We ran r2SCAN meta-GGA on Y3Co2Si7 (Amm2) and found that its absorption cross section per unit volume of a small sphere in water from 400 to 700 nm is 12 μm²/μm³ and its absorption cross section per unit volume of a small sphere in water from 700 to 1350 nm is 5.6 μm²/μm³. We ran r2SCAN meta-GGA on AlAuMgCa (C2/m) and found that its absorption cross section per unit volume of a small sphere in water from 400 to 700 nm is 19 μm²/μm³ and its absorption cross section per unit volume of a small sphere in water from 700 to 1350 nm is 5.4 μm²/μm³. When Pt2Mg3 (C2/m) is calculated with r2SCAN meta-GGA, the absorption cross section per unit volume of a small sphere in water from 400 to 700 nm is 21 μm²/μm³ and the absorption cross section per unit volume of a small sphere in water from 700 to 1350 nm is 3.0 μm²/μm³. When Ga5Y (Cmmm) is calculated with r2SCAN meta-GGA, the absorption cross section per unit volume of a small sphere in water from 400 to 700 nm is 7.4 μm²/μm³ and the absorption cross section per unit volume of a small sphere in water from 700 to 1350 nm is 2.2 μm²/μm³. We ran r²SCAN+rVV10 on AgTeSe2 (P4/mmm) and found that its absorption cross section per unit volume of a small sphere in water from 400 to 700 nm is 27 μm²/μm³ and its absorption cross section per unit volume of a small sphere in water from 700 to 1350 nm is 1.3 μm²/μm³. When Cu4Ag (P4/nmm) is calculated with r2SCAN meta-GGA, the absorption cross section per unit volume of a small sphere in water from 400 to 700 nm is 29 μm²/μm³ and the absorption cross section per unit volume of a small sphere in water from 700 to 1350 nm is 1.1 μm²/μm³. When Bi2GaIn6 (C2/m) is calculated with r²SCAN+rVV10, the absorption cross section per unit volume of a small sphere in water from 400 to 700 nm is 6.8 μm²/μm³ and the absorption cross section per unit volume of a small sphere in water from 700 to 1350 nm is 1.7 μm²/μm³. When La6CO2N3 (C2/m) is calculated with r2SCAN meta-GGA, the absorption cross section per unit volume of a small sphere in water from 400 to 700 nm is 11 μm²/μm³ and the absorption cross section per unit volume of a small sphere in water from 700 to 1350 nm is 15 μm²/μm³. When CdEu (Pm-3m) is calculated with r2SCAN meta-GGA, the absorption cross section per unit volume of a small sphere in water from 400 to 700 nm is 25 μm²/μm³ and the absorption cross section per unit volume of a small sphere in water from 700 to 1350 nm is 8.0 μm²/μm³. We ran r2SCAN meta-GGA on Al7Cu2Sr3 (R-3m) and found that its absorption cross section per unit volume of a small sphere in water from 400 to 700 nm is 17 μm²/μm³ and its absorption cross section per unit volume of a small sphere in water from 700 to 1350 nm is 5.0 μm²/μm³. When Hg2Rb (Imma) is calculated with r2SCAN meta-GGA, the absorption cross section per unit volume of a small sphere in water from 400 to 700 nm is 12 μm²/μm³ and the absorption cross section per unit volume of a small sphere in water from 700 to 1350 nm is 22 μm²/μm³. We ran r²SCAN+rVV10 on Ag2Cs2Br5 (P4/mmm) and found that its absorption cross section per unit volume of a small sphere in water from 400 to 700 nm is 3.6 μm²/μm³ and its absorption cross section per unit volume of a small sphere in water from 700 to 1350 nm is 20 μm²/μm³. When MoNb3 (Fm-3m) is calculated with r2SCAN meta-GGA, the absorption cross section per unit volume of a small sphere in water from 400 to 700 nm is 11 μm²/μm³ and the absorption cross section per unit volume of a small sphere in water from 700 to 1350 nm is 4.1 μm²/μm³. We ran r2SCAN meta-GGA on Zn3NiZr2 (P6_3/mmc) and found that its absorption cross section per unit volume of a small sphere in water from 400 to 700 nm is 18 μm²/μm³ and its absorption cross section per unit volume of a small sphere in water from 700 to 1350 nm is 4.8 μm²/μm³. When Hf3ZnN (Cmcm) is calculated with r2SCAN meta-GGA, the absorption cross section per unit volume of a small sphere in water from 400 to 700 nm is 17 μm²/μm³ and the absorption cross section per unit volume of a small sphere in water from 700 to 1350 nm is 6.7 μm²/μm³. When Ir3NiHf2Si4 (P-4m2) is calculated with r2SCAN meta-GGA, the absorption cross section per unit volume of a small sphere in water from 400 to 700 nm is 16 μm²/μm³ and the absorption cross section per unit volume of a small sphere in water from 700 to 1350 nm is 5.7 μm²/μm³. We ran r2SCAN meta-GGA on Rh4TiY2P3 (P-4m2) and found that its absorption cross section per unit volume of a small sphere in water from 400 to 700 nm is 11 μm²/μm³ and its absorption cross section per unit volume of a small sphere in water from 700 to 1350 nm is 5.1 μm²/μm³. When MoW2NbS8 (Pmm2) is calculated with r²SCAN+rVV10, the absorption cross section per unit volume of a small sphere in water from 400 to 700 nm is 3.5 μm²/μm³ and the absorption cross section per unit volume of a small sphere in water from 700 to 1350 nm is 1.0 μm²/μm³. We ran r2SCAN meta-GGA on Y2TaPt4Si3 (P-4m2) and found that its absorption cross section per unit volume of a small sphere in water from 400 to 700 nm is 12 μm²/μm³ and its absorption cross section per unit volume of a small sphere in water from 700 to 1350 nm is 7.8 μm²/μm³. When GaRhCoTi (F-43m) is calculated with r2SCAN meta-GGA, the absorption cross section per unit volume of a small sphere in water from 400 to 700 nm is 7.5 μm²/μm³ and the absorption cross section per unit volume of a small sphere in water from 700 to 1350 nm is 3.9 μm²/μm³. When Cu2Zr (Cmcm) is calculated with r2SCAN meta-GGA, the absorption cross section per unit volume of a small sphere in water from 400 to 700 nm is 15 μm²/μm³ and the absorption cross section per unit volume of a small sphere in water from 700 to 1350 nm is 4.0 μm²/μm³. We ran r2SCAN meta-GGA on PdNiLa2Sb2 (P-6m2) and found that its absorption cross section per unit volume of a small sphere in water from 400 to 700 nm is 15 μm²/μm³ and its absorption cross section per unit volume of a small sphere in water from 700 to 1350 nm is 4.3 μm²/μm³. We ran r2SCAN meta-GGA on RhNi2W (Pnma) and found that its absorption cross section per unit volume of a small sphere in water from 400 to 700 nm is 6.7 μm²/μm³ and its absorption cross section per unit volume of a small sphere in water from 700 to 1350 nm is 3.1 μm²/μm³. We ran r2SCAN meta-GGA on Al3Pd4MgLa2 (P-4m2) and found that its absorption cross section per unit volume of a small sphere in water from 400 to 700 nm is 31 μm²/μm³ and its absorption cross section per unit volume of a small sphere in water from 700 to 1350 nm is 5.0 μm²/μm³. When AgGaSn (Cm) is calculated with r2SCAN meta-GGA, the absorption cross section per unit volume of a small sphere in water from 400 to 700 nm is 7.2 μm²/μm³ and the absorption cross section per unit volume of a small sphere in water from 700 to 1350 nm is 1.9 μm²/μm³. We ran r2SCAN meta-GGA on ZnRu2Nb (Fm-3m) and found that its absorption cross section per unit volume of a small sphere in water from 400 to 700 nm is 5.6 μm²/μm³ and its absorption cross section per unit volume of a small sphere in water from 700 to 1350 nm is 5.1 μm²/μm³. When Ag4SnP10 (R3m) is calculated with r2SCAN meta-GGA, the absorption cross section per unit volume of a small sphere in water from 400 to 700 nm is 6.2 μm²/μm³ and the absorption cross section per unit volume of a small sphere in water from 700 to 1350 nm is 1.3 μm²/μm³. We ran r2SCAN meta-GGA on Hf6Ru7Ga16 (Fm-3m) and found that its absorption cross section per unit volume of a small sphere in water from 400 to 700 nm is 20 μm²/μm³ and its absorption cross section per unit volume of a small sphere in water from 700 to 1350 nm is 5.2 μm²/μm³. When Ge3Te4 (R-3m) is calculated with r²SCAN+rVV10, the absorption cross section per unit volume of a small sphere in water from 400 to 700 nm is 8.0 μm²/μm³ and the absorption cross section per unit volume of a small sphere in water from 700 to 1350 nm is 5.3 μm²/μm³. When ScY2LaO (P4/mmm) is calculated with r2SCAN meta-GGA, the absorption cross section per unit volume of a small sphere in water from 400 to 700 nm is 23 μm²/μm³ and the absorption cross section per unit volume of a small sphere in water from 700 to 1350 nm is 5.9 μm²/μm³. When NbV2Al4 (I4/mmm) is calculated with r2SCAN meta-GGA, the absorption cross section per unit volume of a small sphere in water from 400 to 700 nm is 11 μm²/μm³ and the absorption cross section per unit volume of a small sphere in water from 700 to 1350 nm is 4.0 μm²/μm³. We ran r2SCAN meta-GGA on TlPt4Sr (F-43m) and found that its absorption cross section per unit volume of a small sphere in water from 400 to 700 nm is 11 μm²/μm³ and its absorption cross section per unit volume of a small sphere in water from 700 to 1350 nm is 5.0 μm²/μm³.